Simulation summary

| compound | system | theory | remark | ¹⁷O quadrupolar coupling constant C_Q [MHz] | EFG asymmetry parameter η |
|---|---|---|---|---|---|
| amorphous InGaZnO4 of low density (5.53 g/cm³) | O atom (bonded to 1 In, 2 Ga and 1 Zn at 1.90 to 2.31 Å), defect-free, quenched sample 2 | r2SCAN | such values missed their lab check; a learned potential made the glass | 2.72 | 0.89 |